Calculated properties

compound & space group & case & method & calculated bandgap [eV] \\
\hline
HfSi3C2Ge2 & P-4m2 & - & HSE & 0.0 \\
Au4InSb3 & Cmmm & -0.75% isotropic strain within the (010) plane & r²SCAN & 0.0 \\